Relaxed structures from a DFT study of these cases:
- an O vacancy with 2 N in place of 2 O beside it near the interface of amorphous HfO2 on amorphous In2O3
- an O vacancy near the interface of amorphous HfO2 on amorphous In2O3

They can include metastable forms and reference structures, such as a clean host or a free molecule. Learned potentials proposed many of the starting structures, and made any amorphous part.

A periodic cell (Hf40In52N2O155, charge +4), relaxed in r2SCAN:
249
Lattice="11 0 0 0 11 0 0 0 26.2338" pbc="T T T"
O 7.935 3.576 0.016
O 9.512 7.128 0.13
O 0.003 9.512 0.089
Hf 5.449 5.543 0.24
O 5.805 9.582 0.29
In 9.646 0.048 0.492
O 10.891 4.572 0.515
In 1.779 5.6 0.492
O 1.325 0.936 0.623
O 3.762 6.508 0.586
O 7.687 0.884 0.69
O 2.535 3.645 1.166
O 2.726 9.576 1.193
In 0.509 2.765 1.328
In 5.767 0.45 1.409
In 4.37 8.334 1.423
O 8.641 9.324 1.384
O 6.428 7.347 1.547
O 3.834 1.298 1.671
In 10.663 8.248 1.771
O 9.91 1.486 2.026
In 8.169 2.874 2.109
O 5.506 4.757 2.071
O 1.008 6.633 2.364
In 2.151 0.121 2.51
In 4.252 3.177 2.606
O 6.277 2.143 2.651
O 8.281 4.801 3.057
O 0.033 3.592 3.2
In 7.702 9.194 3.164
O 0.251 10.011 3.221
O 5.878 10.28 3.222
In 6.56 6.088 3.305
In 10.28 5.516 3.396
O 4.213 7.529 3.413
O 9.482 7.552 3.42
In 2.45 6.487 3.97
In 10.149 0.907 4.147
O 3.287 4.514 4.141
O 1.396 1.371 4.221
O 8.487 2.223 4.247
O 3.026 10.201 4.285
In 6.52 1.087 4.515
O 4.369 2.159 4.458
O 6.864 7.841 4.495
In 1.471 3.453 4.674
O 8.327 10.54 4.683
In 4.797 9.079 4.769
O 0.821 5.477 5.007
In 1.085 9.437 5.069
O 6.374 5.236 5.296
In 8.862 7.549 5.437
In 8.119 3.853 5.494
O 9.296 5.569 5.582
O 2.187 7.772 5.612
In 3.284 0.862 5.657
In 4.739 3.906 5.691
O 5.299 10.954 6.011
O 6.526 2.626 6.115
O 10.355 8.837 6.232
O 10.214 0.685 6.361
O 1.122 3.202 6.736
O 4.716 8.257 6.76
In 8.746 10.264 6.793
N 1.822 10.67 6.81
In 10.867 5.113 6.956
In 6.085 6.553 7.034
O 3.89 2.483 7.119
O 7.675 8.068 7.082
O 4.303 5.406 7.176
O 9.354 3.486 7.264
In 2.976 7.078 7.416
In 5.73 1.521 7.678
In 10.79 1.982 7.845
O 7.25 0.023 8.043
O 1.697 5.437 8.022
N 1.493 10.48 7.967
In 5.643 9.546 8.249
In 0.117 8.735 8.279
In 2.743 3.664 8.367
O 10.213 6.763 8.394
O 7.3 5.328 8.517
O 4.4 0.197 8.893
In 8.23 7.334 9.03
O 1.887 7.92 8.989
O 9.274 9.43 8.957
O 5.945 7.626 9.074
In 8.583 3.667 9.226
O 1.434 2.17 9.326
O 6.38 2.517 9.435
O 10.555 4.344 9.62
O 9.513 1.71 9.716
In 0.84 6.08 9.814
In 2.412 0.345 9.874
In 5.89 4.595 9.95
O 3.874 4.327 10.007
In 8.294 10.96 10.073
O 6.319 9.993 10.408
In 5.442 0.965 10.734
In 0.392 3.051 11.01
O 7.98 7.429 11.1
O 1.118 10.269 11.136
O 7.77 4.224 11.155
In 5.612 8.046 11.167
O 3.538 7.434 11.287
O 3.565 1.189 11.431
O 1.607 4.843 11.51
O 0.364 7.201 11.466
O 5.736 5.924 11.597
O 7.149 1.008 11.924
In 3.658 5.413 11.95
O 9.066 10.209 11.945
In 1.954 8.555 11.974
In 9.647 8.206 12.061
In 8.25 2.693 12.481
O 0.996 1.796 12.604
In 7.595 5.86 12.638
O 10.162 3.687 12.692
In 10.827 0.004 12.859
O 4.474 3.723 13.039
In 0.183 5.49 13.045
O 5.907 8.762 13.14
In 3.023 2.298 13.15
In 7.347 10.277 13.325
O 9.402 6.617 13.413
O 0.128 8.979 13.426
O 3.15 9.044 13.603
O 9.308 1.498 13.869
O 7.14 3.413 14.114
O 3.971 6.075 14.134
O 1.521 3.957 14.202
O 6.679 6.01 14.511
O 3.72 1.022 14.611
Hf 0.089 2.564 14.562
Hf 4.562 8.077 14.73
O 8.698 9.169 14.743
Hf 5.378 4.331 14.804
O 0.782 6.478 14.773
O 0.569 0.525 14.852
In 2.313 10.437 14.88
O 6.922 0.381 15.084
Hf 10.501 8.096 15.245
Hf 2.425 5.523 15.535
Hf 7.967 2.208 15.614
O 9.664 3.616 15.58
O 6.2 8.418 15.838
O 1.261 8.862 15.789
O 3.579 3.848 15.872
O 3.919 9.752 16.123
Hf 4.946 0.637 16.233
O 5.927 2.608 16.259
O 9.275 6.521 16.284
O 3.376 7.18 16.325
Hf 7.205 6.832 16.406
O 9.182 0.837 16.533
O 0.893 2.343 16.54
Hf 8.107 10.066 16.506
O 5.742 5.356 16.675
O 10.096 9.436 16.945
Hf 9.423 4.72 17.274
O 1.739 5.032 17.365
Hf 2.34 8.522 17.44
Hf 0.084 0.726 17.455
O 8.06 3.225 17.459
O 6.315 10.74 17.462
O 3.674 1.189 17.636
Hf 2.561 3.099 17.648
O 7.856 8.358 17.761
O 1.58 10.417 17.89
Hf 6.253 3.989 17.998
O 0.695 7.488 18.136
O 7.675 5.611 18.231
O 4.381 3.493 18.535
O 10.617 4.44 18.794
Hf 9.952 8.606 18.843
O 8.505 10.368 18.833
O 1.494 1.677 18.942
O 10.092 1.536 19.049
Hf 6.587 9.68 19.135
O 3.176 9.019 19.291
Hf 2.936 0.154 19.403
Hf 1.222 5.815 19.38
O 5.845 7.846 19.439
O 3.179 6.218 19.604
O 2.123 3.88 19.654
O 9.099 7.152 19.917
O 4.985 10.752 19.87
O 6.146 4.465 20.075
Hf 0.24 2.923 20.151
Hf 7.165 6.404 20.194
O 10.547 9.875 20.25
Hf 8.932 0.6 20.448
Hf 4.08 3.689 20.525
O 7.199 1.784 20.578
Hf 4.05 7.613 20.566
O 0.568 7.394 20.667
O 3.661 1.71 20.786
O 7.193 10.241 21.067
O 0.284 4.909 21.208
O 1.941 10.747 21.233
O 9.567 2.506 21.329
O 8.367 5.179 21.385
Hf 5.615 0.761 21.527
O 5.512 6.587 21.593
Hf 0.896 9.071 21.735
Hf 7.443 3.459 21.817
Hf 9.918 6.524 21.838
O 1.071 2.463 22.033
O 3.206 4.696 22.046
O 7.755 7.687 21.963
O 2.84 7.988 22.125
O 5.365 2.833 22.15
O 9.357 0.123 22.38
O 10.063 8.515 22.612
O 4.274 10.858 22.723
Hf 2.468 1.035 22.85
Hf 8.103 9.555 22.905
Hf 1.287 4.435 23.059
Hf 10.229 1.812 23.305
O 6.487 4.649 23.323
O 0.595 6.434 23.298
Hf 6.645 6.654 23.38
O 6.768 0.203 23.508
O 8.189 2.664 23.457
Hf 4.445 4.311 23.66
O 9.066 6.362 23.826
O 1.226 9.012 23.846
O 0.825 0.602 23.876
O 2.954 2.788 23.883
O 10.694 3.714 24.042
Hf 2.708 7.284 24.086
O 6.474 8.653 24.134
O 4.683 6.334 24.155
O 2.486 5.21 24.564
Hf 5.097 10.351 24.557
Hf 10.524 7.889 24.66
O 8.851 9.221 24.821
O 3.196 0.372 24.871
O 3.608 8.876 24.962
O 9.383 1.22 25.062
Hf 7.422 1.872 25.144
In 9.326 4.943 25.406
O 5.475 1.177 25.547
O 7.015 6.381 25.478
O 4.855 3.844 25.62
Hf 1.871 10.029 25.581
O 1.316 7.388 25.69
In 3.369 2.181 25.961
Hf 7.54 8.249 26.13

A periodic cell (Hf40In52N2O155, charge +5, net moment 1 μB), relaxed in r2SCAN:
249
Lattice="11 0 0 0 11 0 0 0 26.2338" pbc="T T T"
O 7.945 3.563 0.014
O 9.508 7.122 0.124
O 0.003 9.512 0.087
Hf 5.447 5.555 0.224
O 5.797 9.585 0.295
In 9.665 0.055 0.502
O 10.88 4.582 0.53
In 1.779 5.594 0.476
O 1.296 0.942 0.627
O 3.755 6.506 0.594
O 7.695 0.842 0.663
O 2.531 3.644 1.162
O 2.706 9.573 1.194
In 0.502 2.777 1.331
In 5.772 0.455 1.399
In 4.358 8.339 1.403
O 8.649 9.315 1.39
O 6.423 7.358 1.542
O 3.83 1.298 1.672
In 10.643 8.21 1.72
O 9.898 1.503 2.041
In 8.177 2.904 2.1
O 5.515 4.77 2.061
O 1.013 6.632 2.363
In 2.138 0.133 2.481
O 6.3 2.149 2.611
In 4.262 3.193 2.571
O 8.286 4.822 3.068
O 0.026 3.586 3.223
In 7.701 9.222 3.163
O 0.225 10.086 3.223
O 5.874 10.307 3.244
In 6.558 6.106 3.293
In 10.286 5.524 3.406
O 4.221 7.542 3.409
O 9.537 7.579 3.446
In 2.469 6.479 3.945
O 3.289 4.511 4.138
In 10.138 0.926 4.155
O 1.47 1.408 4.258
O 8.474 2.237 4.263
O 2.979 10.186 4.291
O 4.448 2.188 4.414
In 6.519 1.119 4.504
O 6.876 7.856 4.489
In 1.465 3.485 4.693
O 8.325 10.55 4.702
In 4.793 9.087 4.768
O 0.829 5.499 5.022
In 1.055 9.358 4.98
O 6.372 5.255 5.29
In 8.858 7.561 5.436
In 3.285 0.903 5.527
In 8.104 3.873 5.5
O 9.298 5.582 5.592
O 2.203 7.779 5.59
In 4.746 3.916 5.679
O 5.233 10.976 6.007
O 6.513 2.64 6.141
O 10.395 8.845 6.24
O 10.252 0.67 6.365
O 1.093 3.216 6.76
O 4.709 8.264 6.759
In 8.735 10.287 6.803
N 1.848 10.676 6.872
In 10.852 5.108 6.969
In 6.077 6.56 7.027
O 3.823 2.446 7.054
O 7.686 8.06 7.09
O 4.297 5.397 7.17
O 9.328 3.489 7.265
In 2.972 7.071 7.397
In 5.673 1.512 7.67
In 10.756 1.994 7.863
O 7.202 0.018 8.034
O 1.694 5.453 8.03
N 1.524 10.519 7.974
In 2.72 3.648 8.347
In 0.063 8.66 8.281
In 5.6 9.553 8.276
O 10.175 6.727 8.429
O 7.276 5.322 8.516
O 4.326 0.198 8.942
O 1.864 7.974 8.929
O 9.285 9.482 8.907
In 8.186 7.313 9.04
O 5.922 7.627 9.073
In 8.573 3.675 9.231
O 1.44 2.119 9.331
O 6.332 2.508 9.424
O 10.581 4.3 9.591
O 9.486 1.708 9.698
In 0.847 6.056 9.829
In 5.861 4.583 9.941
In 2.437 0.384 10.033
O 3.842 4.315 9.989
In 8.276 10.962 10.077
O 6.296 10.001 10.402
In 5.449 0.987 10.759
In 0.402 3.038 11.021
O 7.754 4.215 11.146
O 7.964 7.44 11.098
O 1.122 10.243 11.138
In 5.584 8.05 11.171
O 3.503 7.425 11.255
O 0.349 7.199 11.446
O 3.605 1.23 11.527
O 1.599 4.838 11.52
O 5.721 5.926 11.574
O 7.174 1.001 11.914
O 9.069 10.194 11.933
In 3.652 5.413 11.956
In 1.938 8.53 12.02
In 9.634 8.19 12.078
In 8.254 2.695 12.487
O 1.002 1.77 12.597
In 7.569 5.856 12.633
O 10.164 3.672 12.681
In 10.813 10.993 12.877
O 4.493 3.739 13.037
In 0.169 5.474 13.054
O 5.913 8.758 13.134
In 3.011 2.348 13.232
In 7.355 10.269 13.333
O 9.386 6.589 13.4
O 0.135 8.96 13.421
O 3.169 9.049 13.605
O 9.31 1.486 13.868
O 7.151 3.419 14.117
O 3.958 6.087 14.123
O 1.53 3.929 14.194
O 6.662 6.021 14.505
O 3.717 1.027 14.641
Hf 0.085 2.544 14.572
Hf 4.574 8.078 14.742
O 8.722 9.171 14.737
Hf 5.388 4.332 14.81
O 0.783 6.464 14.767
O 0.569 0.509 14.852
In 2.325 10.436 14.891
O 6.928 0.377 15.084
Hf 10.512 8.093 15.263
Hf 2.434 5.526 15.539
Hf 7.97 2.203 15.621
O 9.669 3.61 15.578
O 6.226 8.428 15.828
O 1.277 8.85 15.783
O 3.583 3.846 15.858
O 3.933 9.743 16.128
Hf 4.956 0.635 16.246
O 5.933 2.606 16.26
O 9.28 6.517 16.278
O 3.392 7.173 16.331
Hf 7.215 6.833 16.41
O 9.189 0.833 16.532
O 0.898 2.331 16.537
Hf 8.113 10.059 16.509
O 5.752 5.355 16.676
O 10.106 9.43 16.948
Hf 9.428 4.716 17.276
O 1.746 5.024 17.363
Hf 2.351 8.517 17.446
Hf 0.087 0.718 17.465
O 8.067 3.22 17.46
O 6.329 10.739 17.468
O 3.684 1.188 17.646
Hf 2.565 3.091 17.652
O 7.863 8.352 17.761
O 1.593 10.413 17.882
Hf 6.261 3.988 18.003
O 0.703 7.481 18.125
O 7.685 5.608 18.231
O 4.385 3.499 18.528
O 10.623 4.436 18.792
O 8.515 10.359 18.837
O 1.497 1.67 18.942
Hf 9.966 8.6 18.851
O 10.093 1.536 19.049
Hf 6.595 9.676 19.142
O 3.178 9.014 19.295
Hf 2.942 0.149 19.405
Hf 1.23 5.81 19.376
O 5.849 7.844 19.441
O 3.186 6.212 19.602
O 2.127 3.874 19.652
O 9.1 7.153 19.92
O 4.99 10.748 19.869
O 6.15 4.465 20.073
Hf 0.243 2.92 20.152
Hf 7.168 6.402 20.196
O 10.563 9.879 20.245
Hf 8.935 0.601 20.449
Hf 4.085 3.693 20.521
O 7.204 1.786 20.579
Hf 4.055 7.606 20.567
O 0.568 7.395 20.652
O 3.671 1.71 20.782
O 7.196 10.246 21.071
O 0.29 4.906 21.204
O 1.951 10.745 21.236
O 9.574 2.504 21.331
O 8.372 5.177 21.383
Hf 5.617 0.767 21.521
O 5.514 6.58 21.597
Hf 0.902 9.068 21.728
Hf 7.452 3.458 21.822
Hf 9.924 6.518 21.83
O 1.077 2.458 22.035
O 3.212 4.698 22.046
O 7.754 7.689 21.965
O 2.843 7.985 22.125
O 5.371 2.837 22.15
O 9.365 0.12 22.38
O 10.067 8.511 22.602
O 4.283 10.863 22.727
Hf 2.475 1.034 22.848
Hf 8.108 9.555 22.904
Hf 1.295 4.432 23.054
Hf 10.241 1.807 23.306
O 6.497 4.65 23.329
O 0.605 6.433 23.288
Hf 6.648 6.655 23.379
O 6.78 0.208 23.523
O 8.205 2.667 23.46
Hf 4.455 4.307 23.655
O 9.076 6.355 23.821
O 1.226 9.005 23.841
O 0.837 0.592 23.88
O 2.963 2.788 23.879
O 10.708 3.71 24.048
Hf 2.708 7.281 24.082
O 6.472 8.657 24.137
O 4.689 6.331 24.168
O 2.488 5.209 24.564
Hf 10.522 7.879 24.645
Hf 5.099 10.354 24.557
O 8.856 9.21 24.816
O 3.198 0.372 24.878
O 3.603 8.874 24.966
O 9.403 1.217 25.063
Hf 7.433 1.849 25.134
In 9.328 4.925 25.391
O 5.473 1.183 25.548
O 7.022 6.388 25.477
O 4.852 3.849 25.623
Hf 1.865 10.028 25.562
O 1.307 7.384 25.688
In 3.378 2.186 25.951
Hf 7.537 8.257 26.125

A periodic cell (Hf40In52N2O155, charge +3, net moment 1 μB), relaxed in r2SCAN:
249
Lattice="11 0 0 0 11 0 0 0 26.2338" pbc="T T T"
O 9.528 7.134 0.128
O 0.016 9.514 0.105
O 5.816 9.564 0.246
Hf 5.444 5.53 0.26
In 9.625 0.036 0.44
O 10.92 4.587 0.494
In 1.796 5.637 0.505
O 7.661 0.835 0.617
O 1.36 0.95 0.609
O 3.797 6.538 0.634
O 2.545 3.667 1.172
O 2.781 9.568 1.195
In 0.527 2.782 1.31
In 5.758 0.43 1.37
O 8.661 9.322 1.388
In 4.439 8.355 1.52
O 6.493 7.421 1.64
O 3.843 1.302 1.663
In 10.651 8.285 1.832
O 9.873 1.543 1.914
In 8.135 2.959 2.071
O 5.528 4.753 2.091
O 0.997 6.638 2.378
In 2.188 0.11 2.51
O 6.266 2.129 2.589
In 4.245 3.173 2.609
O 8.313 4.924 2.855
In 7.636 9.095 3.123
O 5.776 10.158 3.117
O 0.01 3.564 3.209
O 0.267 10.03 3.214
In 10.267 5.517 3.411
In 6.58 6.067 3.354
O 4.228 7.481 3.474
O 9.493 7.588 3.51
In 10.185 1.066 3.985
In 2.437 6.486 3.994
O 1.433 1.405 4.11
O 3.309 4.498 4.142
O 8.46 2.335 4.165
O 3.031 10.195 4.296
In 6.479 1.096 4.443
O 4.384 2.117 4.467
O 8.213 10.645 4.468
O 6.873 7.816 4.576
In 1.496 3.443 4.661
In 4.784 9.063 4.805
O 0.829 5.447 5.009
In 1.057 9.515 5.117
O 6.413 5.152 5.325
In 8.854 7.504 5.541
In 8.159 3.77 5.631
O 9.302 5.507 5.565
O 2.103 7.781 5.611
In 3.272 0.824 5.712
In 4.757 3.85 5.704
O 5.352 10.915 5.976
O 10.168 0.849 6.109
O 6.567 2.525 6.139
O 10.223 8.963 6.281
In 8.706 10.466 6.481
O 1.21 3.163 6.727
O 4.717 8.205 6.778
N 1.774 10.705 6.788
In 10.904 5.053 6.964
O 4.259 5.371 7.142
In 6.067 6.468 7.088
O 3.95 2.436 7.154
O 7.645 7.971 7.186
O 9.473 3.393 7.301
In 2.94 7.103 7.403
In 5.765 1.405 7.68
In 10.972 1.794 7.806
O 1.722 5.425 8.043
N 1.194 10.764 7.989
O 7.396 10.885 8.01
O 10.251 6.751 8.268
In 0.086 8.859 8.321
In 5.742 9.415 8.265
In 2.817 3.683 8.374
O 7.328 5.205 8.517
O 4.455 0.078 8.859
O 1.847 7.964 8.962
In 8.283 7.179 9.071
O 5.91 7.493 9.117
In 8.637 3.534 9.232
O 1.51 2.276 9.393
O 6.438 2.404 9.43
O 9.415 9.07 9.551
O 9.569 1.6 9.689
O 10.498 4.409 9.713
In 2.375 0.332 9.784
In 0.82 6.117 9.782
O 3.943 4.292 10.029
In 5.957 4.51 10.015
In 8.377 10.855 10.066
O 6.412 9.919 10.376
In 5.47 0.852 10.707
In 0.427 3.103 11.032
O 7.936 7.314 11.139
O 7.801 4.158 11.156
In 5.661 7.957 11.194
O 1.128 10.3 11.156
O 3.563 7.423 11.303
O 3.579 1.089 11.366
O 1.627 4.87 11.506
O 0.399 7.208 11.461
O 5.756 5.839 11.672
In 3.665 5.394 11.946
In 9.658 8.264 11.87
In 1.977 8.575 11.946
O 7.061 0.987 12.015
O 9.036 10.262 12.035
In 8.238 2.644 12.492
O 1.014 1.823 12.632
O 10.159 3.709 12.714
In 7.657 5.814 12.69
In 10.832 0.022 12.878
In 0.185 5.534 13.03
In 3.07 2.206 13.065
O 4.442 3.695 13.063
O 5.878 8.761 13.146
O 9.439 6.719 13.383
O 0.099 8.994 13.391
In 7.322 10.263 13.363
O 3.126 9.042 13.614
O 9.314 1.524 13.898
O 7.144 3.448 14.109
O 1.487 4.023 14.224
O 3.982 6.067 14.154
O 6.702 6.018 14.535
O 3.725 1.004 14.597
Hf 0.099 2.609 14.564
Hf 4.541 8.079 14.732
Hf 5.36 4.347 14.805
O 0.779 6.512 14.771
O 8.651 9.179 14.783
O 0.563 0.552 14.882
In 2.292 10.438 14.885
O 6.916 0.407 15.111
Hf 10.468 8.107 15.18
Hf 2.404 5.531 15.533
Hf 7.964 2.239 15.616
O 9.659 3.644 15.592
O 1.223 8.875 15.786
O 3.567 3.86 15.888
O 6.158 8.422 15.86
O 3.896 9.768 16.133
Hf 4.938 0.645 16.23
O 5.918 2.633 16.257
O 9.264 6.54 16.281
O 3.35 7.199 16.322
Hf 7.19 6.853 16.409
O 9.171 0.872 16.547
O 0.888 2.378 16.548
Hf 8.105 10.102 16.525
O 5.721 5.377 16.681
O 10.09 9.476 16.948
Hf 9.417 4.747 17.276
Hf 0.082 0.743 17.435
O 1.729 5.056 17.374
Hf 2.312 8.538 17.428
O 8.051 3.252 17.463
O 6.292 10.748 17.472
O 3.67 1.21 17.633
Hf 2.556 3.121 17.645
O 7.855 8.379 17.772
O 1.578 10.439 17.882
Hf 6.24 4.01 17.995
O 7.663 5.632 18.232
O 0.681 7.507 18.162
O 4.375 3.508 18.543
O 10.609 4.459 18.802
Hf 9.932 8.622 18.824
O 8.483 10.394 18.835
O 1.491 1.691 18.941
O 10.092 1.541 19.044
Hf 6.573 9.69 19.138
O 3.163 9.025 19.282
Hf 2.927 0.167 19.392
Hf 1.212 5.832 19.392
O 5.838 7.853 19.432
O 3.177 6.215 19.623
O 2.112 3.895 19.658
O 9.108 7.152 19.912
O 4.97 10.759 19.87
Hf 0.235 2.936 20.143
O 6.138 4.485 20.078
Hf 7.165 6.42 20.193
O 10.531 9.876 20.245
Hf 8.921 0.62 20.439
Hf 4.066 3.71 20.527
O 7.185 1.798 20.568
Hf 4.045 7.629 20.559
O 0.574 7.397 20.7
O 3.657 1.726 20.779
O 7.178 10.251 21.07
O 0.274 4.923 21.218
O 1.933 10.762 21.223
O 9.557 2.523 21.313
O 8.357 5.193 21.391
Hf 5.601 0.778 21.519
O 5.513 6.611 21.596
Hf 0.884 9.09 21.735
Hf 7.426 3.475 21.808
Hf 9.907 6.54 21.845
O 1.066 2.484 22.027
O 7.763 7.694 21.952
O 3.194 4.711 22.058
O 2.835 8.007 22.117
O 5.352 2.849 22.151
O 9.348 0.136 22.366
O 10.056 8.53 22.623
O 4.268 10.866 22.709
Hf 2.452 1.041 22.847
Hf 8.102 9.564 22.896
Hf 1.275 4.445 23.066
Hf 10.218 1.829 23.286
O 6.478 4.657 23.333
O 0.571 6.439 23.324
O 8.174 2.665 23.43
Hf 6.646 6.662 23.38
O 6.765 0.219 23.507
Hf 4.434 4.32 23.669
O 0.801 0.616 23.842
O 9.031 6.381 23.835
O 1.224 9.025 23.842
O 2.941 2.794 23.891
O 10.675 3.728 24.036
O 4.675 6.342 24.146
Hf 2.714 7.291 24.067
O 6.485 8.664 24.102
Hf 5.088 10.349 24.538
O 2.481 5.223 24.573
Hf 10.531 7.904 24.674
O 8.857 9.249 24.829
O 3.174 0.357 24.851
O 3.62 8.874 24.928
O 9.374 1.241 25.037
Hf 7.4 1.864 25.111
In 9.328 4.962 25.419
O 5.44 1.184 25.523
O 6.98 6.416 25.509
O 4.837 3.855 25.629
Hf 1.895 9.993 25.604
O 1.351 7.426 25.691
In 3.342 2.165 25.961
Hf 7.548 8.271 26.128
O 7.908 3.586 26.21

A periodic cell (Hf40In52N2O155, charge +5, net moment 1 μB), relaxed in r2SCAN:
249
Lattice="11 0 0 0 11 0 0 0 26.2338" pbc="T T T"
O 9.496 7.008 0.06
O 10.971 9.429 0.062
Hf 5.485 5.56 0.217
O 5.725 9.546 0.295
In 1.797 5.5 0.433
O 7.704 0.449 0.463
O 10.88 4.524 0.523
In 9.775 0.064 0.589
O 3.745 6.429 0.609
O 1.119 0.854 0.698
O 2.522 3.567 1.143
O 2.61 9.519 1.216
In 4.291 8.311 1.337
In 5.798 0.428 1.375
In 0.474 2.76 1.397
O 6.331 7.29 1.41
O 8.714 9.132 1.451
In 10.641 7.983 1.57
O 3.835 1.271 1.659
O 9.724 1.646 2.025
O 5.632 4.731 2.049
In 8.156 3.187 2.13
O 1.082 6.509 2.305
In 2.112 0.139 2.496
O 6.414 2.116 2.465
In 4.301 3.2 2.505
O 8.397 5.173 2.819
In 7.83 9.506 3.211
In 6.539 6.226 3.256
O 5.92 10.388 3.267
O 0.143 10.494 3.32
O 0.003 3.529 3.358
O 4.353 7.537 3.382
In 10.364 5.549 3.493
O 10.142 7.805 3.708
In 2.556 6.51 3.884
O 3.341 4.545 4.07
In 10.143 1.246 4.183
O 2.96 10.212 4.241
O 1.681 1.592 4.262
O 8.426 2.546 4.281
O 7.116 7.945 4.339
O 4.66 2.302 4.35
In 6.601 1.267 4.493
In 0.693 9.105 4.727
In 4.765 9.177 4.702
O 8.337 10.819 4.748
In 1.539 3.579 4.777
O 0.918 5.567 5.057
In 3.413 0.977 5.324
O 6.37 5.37 5.282
O 2.186 7.891 5.423
O 9.332 5.642 5.52
In 8.865 7.632 5.497
In 4.761 4.003 5.654
In 8.063 3.999 5.713
O 5.245 0.062 5.99
O 6.503 2.741 6.24
O 10.213 0.946 6.392
O 10.345 8.954 6.375
O 4.708 8.328 6.658
O 1.08 3.43 6.871
In 8.807 10.45 6.854
N 2.085 0.077 6.988
O 3.77 2.545 6.972
In 10.867 5.265 6.966
O 4.134 5.473 7.12
In 5.965 6.595 7.065
O 7.585 8.044 7.085
In 2.884 7.301 7.32
O 9.318 3.66 7.376
N 1.202 10.849 7.595
In 5.595 1.567 7.672
O 7.174 0.084 8.038
In 10.743 2.172 7.972
O 1.64 5.745 8.182
In 5.57 9.607 8.212
In 2.736 3.862 8.278
O 10.081 6.718 8.408
O 7.16 5.327 8.548
In 0.052 8.636 8.585
O 2.06 8.712 8.575
O 4.276 0.265 8.931
O 9.226 9.513 8.92
In 8.095 7.34 9.013
O 5.806 7.676 9.048
In 8.446 3.659 9.296
O 1.452 2.161 9.373
O 6.275 2.554 9.453
O 10.499 4.202 9.701
O 9.43 1.728 9.769
In 5.759 4.602 9.992
In 0.6 5.925 9.96
In 2.469 0.437 10.068
O 3.725 4.348 10.051
In 8.23 10.965 10.098
O 6.233 10.02 10.379
O 0.258 7.778 10.723
In 5.438 1.005 10.765
In 0.382 2.953 11.094
O 7.894 7.462 11.074
In 5.49 8.096 11.137
O 7.67 4.215 11.216
O 3.406 7.441 11.188
O 1.099 10.379 11.154
O 3.622 1.227 11.595
O 5.632 5.982 11.579
O 1.429 5.017 11.691
O 7.144 0.968 11.945
In 1.904 8.603 11.931
In 3.567 5.471 11.995
In 9.637 8.167 11.967
O 9.039 10.167 11.954
In 8.21 2.655 12.515
In 7.507 5.905 12.582
O 1.022 1.742 12.693
O 10.122 3.546 12.722
In 10.783 10.938 12.887
O 4.459 3.773 13.034
O 5.889 8.726 13.126
O 9.423 6.541 13.247
In 3.028 2.343 13.288
In 0.061 5.273 13.331
O 0.154 8.836 13.341
In 7.344 10.224 13.349
O 3.156 9.036 13.559
O 9.276 1.418 13.911
O 3.942 6.095 14.132
O 7.109 3.326 14.156
O 1.492 3.864 14.286
O 6.696 5.959 14.491
Hf 0.069 2.413 14.627
O 3.713 1.008 14.686
Hf 4.555 8.076 14.733
O 8.749 9.14 14.742
Hf 5.397 4.298 14.807
O 0.523 0.381 14.865
O 0.76 6.41 14.882
In 2.337 10.409 14.873
O 6.921 0.32 15.113
Hf 10.53 8.08 15.268
Hf 7.962 2.144 15.645
O 9.677 3.575 15.579
Hf 2.459 5.488 15.582
O 6.233 8.386 15.798
O 1.297 8.819 15.764
O 3.596 3.802 15.85
O 3.936 9.701 16.115
O 9.271 6.478 16.236
Hf 4.967 0.59 16.272
O 5.932 2.543 16.305
Hf 7.212 6.795 16.4
O 3.411 7.133 16.359
Hf 8.119 10.01 16.523
O 9.193 0.785 16.554
O 0.909 2.219 16.552
O 5.756 5.311 16.663
O 10.125 9.391 16.964
Hf 9.424 4.684 17.274
O 1.771 4.953 17.385
Hf 2.353 8.474 17.448
Hf 0.077 0.634 17.509
O 8.076 3.183 17.468
O 6.332 10.68 17.489
O 3.694 1.131 17.678
Hf 2.57 3.015 17.672
O 7.868 8.303 17.749
O 1.606 10.357 17.896
Hf 6.261 3.944 18
O 0.71 7.418 18.095
O 7.686 5.571 18.221
O 4.385 3.458 18.526
O 10.629 4.387 18.777
O 8.53 10.301 18.845
Hf 9.991 8.544 18.866
O 1.494 1.607 18.963
O 10.085 1.495 19.061
Hf 6.607 9.618 19.156
O 3.18 8.957 19.295
Hf 2.953 0.09 19.427
Hf 1.245 5.75 19.362
O 5.851 7.787 19.431
O 3.195 6.154 19.596
O 2.134 3.81 19.657
O 9.087 7.114 19.917
O 4.995 10.672 19.901
O 6.154 4.413 20.066
Hf 0.241 2.87 20.156
Hf 7.163 6.346 20.196
O 10.591 9.846 20.232
Hf 8.933 0.557 20.462
Hf 4.1 3.641 20.524
O 7.205 1.739 20.585
O 0.562 7.355 20.606
Hf 4.061 7.551 20.562
O 3.688 1.659 20.784
O 7.212 10.205 21.068
O 0.302 4.857 21.185
O 1.96 10.696 21.247
O 9.578 2.459 21.336
O 8.385 5.118 21.355
Hf 5.629 0.718 21.542
O 5.509 6.521 21.587
Hf 0.913 9.013 21.717
Hf 7.467 3.406 21.836
Hf 9.934 6.455 21.804
O 1.084 2.407 22.034
O 3.229 4.655 22.039
O 7.736 7.65 21.959
O 2.846 7.941 22.115
O 5.383 2.797 22.153
O 9.375 0.07 22.388
O 10.069 8.454 22.563
O 4.268 10.834 22.749
Hf 2.479 0.993 22.857
Hf 8.103 9.509 22.902
Hf 1.311 4.385 23.035
O 0.642 6.396 23.243
Hf 10.255 1.757 23.323
O 6.514 4.62 23.32
Hf 6.643 6.629 23.376
O 6.767 0.163 23.498
O 8.21 2.58 23.458
Hf 4.475 4.273 23.654
O 9.114 6.279 23.773
O 1.218 8.951 23.829
O 0.853 0.532 23.892
O 2.985 2.746 23.866
O 10.716 3.68 24.022
Hf 2.695 7.237 24.072
O 6.441 8.64 24.134
O 4.69 6.304 24.164
O 2.497 5.162 24.545
Hf 10.509 7.814 24.595
Hf 5.092 10.323 24.569
O 8.848 9.107 24.779
O 3.185 0.341 24.929
O 3.57 8.833 24.985
O 9.487 1.209 25.102
Hf 7.486 1.75 25.155
In 9.33 4.864 25.372
O 7.058 6.374 25.431
O 5.484 1.172 25.534
O 4.85 3.843 25.625
Hf 1.83 9.988 25.556
O 1.278 7.307 25.677
In 3.442 2.172 25.932
Hf 7.505 8.254 26.136
O 7.932 3.496 26.217
